First-principles data

r2SCAN, with HSE06's ε∞ run on AgZn(SeO4)2 (C2/m, monoclinic) finished: ω_max(Γ) with LO–TO splitting = 949 cm-1, birefringence Δn at zero frequency = 1.04
r2SCAN+U, with HSE06's ε∞ run on TlGdMo2O8 (Pbcn) finished: ω_max(Γ) with LO–TO splitting = 949 cm-1, greatest of the three principal refractive indices = 1.93
r2SCAN, with HSE06's ε∞ run on Gd2TiO5 (Pnma, orthorhombic) finished: ω_max(Γ) with LO–TO splitting = 881 cm-1, greatest of the three principal refractive indices = 2.00
r2SCAN+U, with HSE06's ε∞ run on CaMo2O4 (Fd-3m, cubic) finished: ω_max(Γ) with LO–TO splitting = 618 cm-1, greatest of the three principal refractive indices = 2.10
r2SCAN+U, with HSE06's ε∞ run on BaSrNiWO6 (F-43m, cubic) finished: ω_max(Γ) with LO–TO splitting = 842 cm-1
r2SCAN+U, with HSE06's ε∞ run on Ra2Mn(OH)6 (P21/c, monoclinic) finished: ω_max(Γ) with LO–TO splitting = 3730 cm-1, birefringence Δn at zero frequency = 0.63
r2SCAN+U, with HSE06's ε∞ run on Fe7Ti5O18 (P1) finished: ω_max(Γ) with LO–TO splitting = 752 cm-1, greatest of the three principal refractive indices = 2.51
r2SCAN+U, with HSE06's ε∞ run on Li5Ni5Sn2O12 (C2, monoclinic) finished: ω_max(Γ) with LO–TO splitting = 664 cm-1
r2SCAN, with HSE06's ε∞ run on NiMnSc2O6 (P21/c) finished: ω_max(Γ) with LO–TO splitting = 776 cm-1, birefringence Δn at zero frequency = 0.704